LaYFe2Rh2GeSi3 (space group P4mm)
functional: DFT (r2SCAN)
mass density: 6.87 g/cm^3
decomposition energy (negative if stable): 37 meV/atom
cohesive energy: 5.44 eV per atom
density of states at the Fermi level: 0.32 per eV per atom

Cr₂Co₃H₆ (space group C2/m, monoclinic)
functional: DFT (r2SCAN)
largest atom-resolved magnetic moment: 2.04 μ_B
Js: 0.00 T
absolute DOS spin polarization at EF: 0.00 %
energy change from FM to the most stable non-FM ordering: -51 meV per magnetic atom

Na4Mg4Pb3 (space group Immm)
functional: DFT (r2SCAN)
total magnetic moment per atom: 0.00 μ_B/atom

Pb₃InSe₃Br(221) slab (space group Pm3̄m, cubic)
functional: r2SCAN+rVV10
surface energy γ: 0.26 J m⁻²